DFT results

Formula	Space group	Case	Theory	Theoretical min. direct gap [eV]
C₂₆H₁₆Te₂	P2/c	-	HLE16	2.403
Sc₂AlGaN₄	Pm	at p = 20 GPa	B1WC	3.046
Ba₂Sc₂O₅	P4/mmm	at p = 3 GPa	revPBE0	3.836
K₂TeBrCl₅	I4mm	+2.4% strain along [100], no Poisson relaxation	GW (G0W0@r2SCAN)	4.354